Calculated properties

* Ba2NiIrO6 (C2/m): DFT (PBE) volume per atom 13.8 Å3/atom